First-principles data

GGA-PBEsol predicts that a single Ru adatom at an A step (with a square microfacet), with In in every third site of its edge, of Ru(0001) (remark: the same calculation in r2SCAN+rVV10 missed its lab check on metal adatoms; the adatom is metastable, as it's lower once it enters or rearranges the surface; the added element's arrangement is assumed) has an atomic adsorption energy at the ascending step edge, relative to the free atom (negative if bound) of -7.403 eV.

ωB97M-V//r²SCAN+rVV10 predicts that the reaction C2H3O2* + H2 → AcOH + H* at a full inhibitor layer of acetic acid (bound by AcOH + OH* → C2H3O2* + H2O; 6.7 per nm²) on amorphous HfO2 with 6.7 OH per nm² (1.19 nm² cell) (remark: r2SCAN+rVV10 missed its lab check on layers' densities and losses; an approximate top, which may be no true saddle; an unconfirmed saddle; one patch of a glass that a learned potential made) has an activation barrier relative to the adsorbed state of 2.21 eV and a transition-state energy relative to the separated reactants of 2.10 eV.

transition-state theory with Eckart tunneling on PBE0-D3(BJ)//ωB97X-D3(BJ) predicts that the gas-phase silylation Al(CH3)2Cl + Si2H6 → Al(SiH3)(CH3)Cl + SiH3CH3 (remark: not checked against measurements) has a decadic logarithm of the reaction rate constant in cm³ per molecule per second at 100 °C in the high-pressure limit of -32.5, a decadic logarithm of the reaction rate constant in cm³ per molecule per second at 200 °C in the high-pressure limit of -28.9, a decadic logarithm of the reaction rate constant in cm³ per molecule per second at 300 °C in the high-pressure limit of -26.5 and a decadic logarithm of the reaction rate constant in cm³ per molecule per second at 400 °C in the high-pressure limit of -24.7.

PBE0-D3(BJ)//ωB97X-D3(BJ) predicts that gas-phase CF₃⁺ formation via e⁻ + (CF₃)₂CO → CF₃CO + CF₃⁺ + 2e⁻ (parent molecule: hexafluoroacetone) has a thermochemical onset at 0 K of 12.42 eV.

RPBE predicts that LaPd₂Si₂ (I4/mmm) (remark: not checked against measurements) has a ρλ along the a axis at constant λ of 15.8 ×10⁻¹⁶ Ω m², a resistivity–mean free path product for transport along c, constant-λ approximation of 8.66 ×10⁻¹⁶ Ω m² and a (ρ₀λ)_avg, average over transport directions, constant mean free path of 12.4 ×10⁻¹⁶ Ω m².

optB88-vdW//rev-vdW-DF2 predicts that the surface reaction MoF₆_ads → MoF₅_ads + F_ads on Mo(110) with 5.3 × 10¹⁴ cm⁻² of preadsorbed NH (1.12 nm² cell) (remark: the same calculation in rev-vdW-DF2 missed its lab check on clean surfaces' barriers; the layer rearranges into a higher form than its reference, and a lower one may exist; any barrier to entering the layer is left out; DFT didn't follow the whole path; the saddle is mainly another motion than the bond's breaking) has a transition-state level on the energy profile, with the gas-phase reactant as zero of -2.74 eV.

rev-vdW-DF2 predicts that pseudomorphic W on Rh(100) (remark: the same calculation in r2SCAN+rVV10 missed its lab check on wetting) has a wetting energy per atom for monolayer 1 (relative to unstrained bulk metal, negative if wetting is favorable) of 0.50 eV, a formation energy per atom of monolayer 2 relative to the unstrained bulk metal of 0.05 eV, a formation energy per atom of monolayer 3 relative to the unstrained bulk metal of 0.47 eV, an excess surface energy of the monolayer-covered substrate over the bare substrate, bulk-metal reference of 1.10 J/m², an E_b per atom at 1 ML vs. free atoms (positive = bound) of 8.23 eV and an energy per atom to bury the first monolayer beneath the top substrate layer of -1.17 eV.

binary-encounter-Bethe (BEB) theory on Hartree-Fock orbitals with an ωB97M-V threshold gives gaseous B(OH)3 (name: trihydroxyborane) (remark: not checked against measurements) an electron-impact total ionization cross section (TICS) at 200 eV of 5.84 Å², an electron-impact total ionization cross section (TICS) at 500 eV of 3.68 Å² and an electron-impact total ionization cross section (TICS) at 1000 eV of 2.30 Å².

r²SCAN-D4/SMD//B3LYP-D4 with 12 explicit outer waters predicts that the aqueous equilibrium [CrF3(H2O)3] + F⁻ ⇌ [CrF4(H2O)2]⁻ + H2O (remark: the same calculation in ωB97M-V/SMD missed its lab check; the method's mean absolute error on like measurements is 1.9 log units) has a log10 of the complex formation constant at 25 °C of 1.3.

RPBE on r²SCAN geometries predicts that Co on C's site in W2C (P-31m) (the lowest of the inequivalent sites) (remark: not checked against measurements) has a Co impurity formation energy, referenced to bulk Co and diamond of 3.34 eV.

r²SCAN predicts that an O atom (bonded to 2 In and 1 Ga; 3.12 Å from the defect) at interstitial H (charge -1; as H on metal; nearest metals Zn at 1.6 Å, Zn at 1.7 Å, Ga at 3.0 Å, In at 3.1 Å and Zn at 3.1 Å) in InGaZnO₄ (amorphous, low density, 5.24 g/cm³) (remark: not checked against measurements; a learned potential made the glass; usually not the lowest form at this charge; includes a lasting rearrangement of the glass; without the cell's charged background, about 0.2 eV higher per unit of positive charge; with the core hole its sign may differ) has an O 1s XPS binding energy shift (initial-state approximation) referenced to the mean of all O sites in the defect-free film of -0.72 eV and an initial-state oxygen 1s core-electron binding energy minus that of the same atom without the defect of -0.10 eV.

r²SCAN+rVV10//rev-vdW-DF2 predicts that (CH₃)₃CNH₂ on the (111) surface of nickel (remark: the same calculation in rev-vdW-DF2 missed its lab check on binding energies) has a Gibbs adsorption energy within the harmonic approximation at 200 °C and 10 Pa of -0.04 eV, a Gibbs adsorption energy within the harmonic approximation at 300 °C and 10 Pa of 0.22 eV and a Gibbs adsorption energy within the harmonic approximation at 400 °C and 10 Pa of 0.48 eV.

PBE0-D3(BJ)/SMD//B3LYP-D4 predicts that SiGe etching by aqueous HF₂⁻ plus NH₄⁺ (cluster SiH₂(GeH₃)-GeH₃, Si-Ge bond broken) (3 further explicit waters, etchant at 1 mol/L, its parts already together, associative path) (remark: this method missed its lab check; no saddle was found, so a constrained structure stands in for it) has a ΔG(TS3) vs. separated reactants (Si–F formation, H transfer, 25 °C) of 94.0 kJ mol⁻¹.

binary-encounter-Bethe (BEB) theory on Hartree-Fock orbitals with an ωB97M-V threshold predicts that gaseous Sn(iPr)(NMe2) (name: (dimethylamido)(isopropyl)tin) (remark: not checked against measurements) has an electron-impact total ionization cross section (TICS) at 8 eV of 0.124 Å², an electron-impact total ionization cross section (TICS) at 10 eV of 0.946 Å², an electron-impact total ionization cross section (TICS) at 12 eV of 1.99 Å², an electron-impact total ionization cross section (TICS) at 15 eV of 3.93 Å², an electron-impact total ionization cross section (TICS) at 20 eV of 8.37 Å² and an electron-impact total ionization cross section (TICS) at 30 eV of 14.7 Å².

rev-vdW-DF2 gives the band of the O-H stretch of OH bonded to two Hf (one mode per cell) at the reacting site after the step Hf-O-H* + HfCl4 → Hf-O-HfCl3* + HCl (earlier: HfCl4 binds at O-H and loses Cl as HCl, then H2O replaces the grafted group's Cl with OH, releasing HCl (three times)) on SiO₂(101) (α-cristobalite, 4.9 single silanols/nm²) (1.6 nm² cell) (remark: not checked against measurements; the product may have lower forms) an IR intensity per cell from the dynamic dipole normal to the surface of 2.8 km/mol.

RPBE-D3//r²SCAN+rVV10 gives GaMe3 adsorbed on Ge(100)-(2×1), with one Cl on each dimer atom (coverage 0.78 per nm², intact) (remark: not checked against measurements; at best metastable, as a reacted form is lower in r2SCAN+rVV10) a binding energy to the surface (negative if bound) of -0.30 eV.

r²SCAN-D4//PBE0-D3(BJ) predicts that the gas-phase reaction NiI → Ni + I (remark: spin-orbit coupling is treated only roughly; a ground state's spin is unsure) has a BDE at 298 K of 267.9 kJ mol⁻¹.

scalar-relativistic LDA predicts that an isolated pair of neutral Hf and Au atoms (lowest electronic state found, head-on collision, by centre-of-mass energy) (remark: not checked against measurements) has a distance of closest approach at 300 eV of 0.996 Å, a distance of closest approach at 1000 eV of 0.766 Å and a distance of closest approach at 3000 eV of 0.582 Å.

r²SCAN+rVV10 gives HfO₂ (polar orthorhombic Pca2₁) doped with Mg on 3.12% of the cation sublattice and charge-balanced by vacancies on 1.56% of O sites ((001) film at -2% biaxial strain, one quasi-random Hf31MgO63 cell, uniform polarization reversal with oxygen crossing the cation planes, through Pbcm) (remark: not checked against measurements) a ferroelectric switching energy barrier of 141.7 meV per formula unit, an energy of the switched state referenced to the as-built state, dopants staying on the same sites of -0.1 meV per formula unit and a spontaneous polarization P_s (half the switched charge along c) of 65.7 μC/cm2.

PBE0-D3(BJ) gives the gas-phase reaction SiH3(tBu) → SiH4 + Me2C=CH2 (remark: not checked against measurements) a 298 K reaction enthalpy of 107.8 kJ mol⁻¹ and a ΔS_rxn at 298 K and 1 bar of 153 J/(mol K).

r²SCAN+rVV10 predicts that the reaction SiH4(g) + Cl* → H* + SiH3Cl(g) (exchange with a surface group; the two bonds swap partners) at a surface Si atom that is rebonded to a step on Cl-covered Si(001)-2×1 with rebonded SB steps (4.73 nm² cell) has a ZPE(TS) − ZPE(adsorbed state) of -0.02 eV, a zero-point energy correction to the transition-state energy relative to the separated reactants of 0.03 eV, a zero-point correction to E_ads before reaction of 0.05 eV and a ZPE correction to the reaction energy, separated reactants → separated products of 0.04 eV.

ωB97M-V//ωB97X-D3(BJ) predicts that the gas-phase dissociation BCl3(SMe2) → BCl2(SMe2) + Cl (remark: not checked against measurements) has a BDE at 0 K of 4.82 eV.

r²SCAN+rVV10 gives antipolar orthorhombic Pbca ZrO₂ with a strontium cation fraction of 3.12% and a compensating oxygen-vacancy concentration of 1.56% of O sites (clamped to the polar phase's (111) plane at +2% biaxial strain, in its own lowest orientation, one quasi-random Zr31SrO63 cell) a volume per cation site of 34.88 Å³ and a (σ_xx + σ_yy)/2 with z along the plane normal, tensile positive of 7.2 GPa.

ωB97M-V/SMD//B3LYP-D4 gives the first intermediate in the aqueous cleavage of the Si-O bond of Si(OSi(OH)3)2(OH)-OSi(OH)3 (a cluster model of SiO2) by acid hydrolysis with H3O⁺ (3 further explicit waters, etchant at 1 mol/L, associative path; at this point: adduct) a WBI of the Si–O bond to the leaving group of 0.54, a net atomic charge of the silicon centre from intrinsic atomic orbitals of 1.90 e and an IAO charge on the leaving O of -1.00 e.

r²SCAN+rVV10 predicts that hydridodimethylaluminium adsorbed on clean (111) facet of Cu (0.88 nm² cell) has a dipole moment change per cell upon adsorption (positive end outward = positive) of 0.10 e Å, a work-function shift on adsorption of -0.20 eV, a zero-point vibrational energy correction to E_ads of 0.01 eV and a harmonic ΔS of adsorption at 250 °C and 1 bar of -161 J/(mol K).

r²SCAN gives a free-standing [110] nanowire (d = 0.42 nm) of NbP (I4₁md) (4 atoms per repeat, as Nb2P2) (remark: not checked against measurements; the relaxation wasn't fully converged; magnetic here, unlike the bulk, perhaps spuriously) an excess energy with respect to bulk at 0 K of 1.864 eV per atom and a surface excess energy based on nominal area at 0 K of 1.93 J/m².

r²SCAN predicts that a pair made of a H interstitial defect and a H interstitial defect in tungstenite (WS₂) (P6₃/mmc) (2H polytype, at the measured lattice, charge 0, C2h symmetry, local vibrational mode: the highest of 5, mainly a stretch of H-H) has a fraction of the mode's kinetic energy on one of the two H atoms of the defect of 0.50, a proportion of the vibrational mode's kinetic energy carried by the other atom of the defect's H pair of 0.50 and a vibration angle from the c-axis for the other defect H atom of 85 deg.

r²SCAN gives a Ti atom (bonded to 1 C at 2.10 Å, 1 O at 2.54 Å, 3 Al at 2.82 to 2.91 Å and 1 Hf at 3.27 Å; in the electrode's outer plane) in a stack of m-phase HfO₂(001) contacted on both sides by Ti₃AlC(001) (remark: one small model of the interface; the stack's own moments are left out) a Bader atomic charge Q_B(Ti) in the electronic ground state of 1.05 e.

rev-vdW-DF2 predicts that C2H6 adsorbed on Si/Ti-terminated C54-TiSi2(131) (axes a < b < c) (remark: this method missed its lab check) has a ΔE_ads (negative for stable adsorption) of -0.59 eV and an energy of formation from CH₄(g) and H₂(g) of 0.13 eV.

r²SCAN ΔSCF on HSE06 geometries gives an O atom (bonded to 2 Al at 1.75 to 1.84 Å and 1 Hf at 2.28 Å; 0.8 Å into the amorphous Al2O3 from the interface) in a stack of orthorhombic-phase (100) Hf₀.₅Zr₀.₅O₂ on top of a-Al₂O₃ (remark: atoms' shifts narrowly missed their lab check; one small model of the interface; the alloy is an ordered stand-in; includes this model's interface dipole) an O 1s core-level shift relative to the mean binding energy inside orthorhombic Hf₀.₅Zr₀.₅O₂ of 0.53 eV.

GGA-PBEsol gives RP-phase Sr₂HfO₄ (stress-free, space group P42/ncm, the ideal Ruddlesden-Popper cell's axes a ≤ b, single domain at 0 K and fixed strain) (remark: not checked against measurements) a dielectric constant along b between fields of ±1 MV/cm of 23.7, an electric-field-induced polarisation in the b direction under 1 MV/cm of 2.01 μC/cm2 and an energy storage density at 1 MV/cm along b of 1.01 J/cm³.

r²SCAN ΔSCF on r²SCAN+rVV10 geometries predicts that a C atom (bonded to 3 H and C) of intact adsorbed BuSH on uncovered (111) face of CoSi₂ with a terminal silicon–cobalt–silicon trilayer (coverage 0.91 per nm²) (remark: not checked against measurements) has an initial-state part of the C 1s shift (relative to C bonded to 3 H and C in gaseous BuSH, after adding the adsorbate-free surface's work function) of 0.75 eV.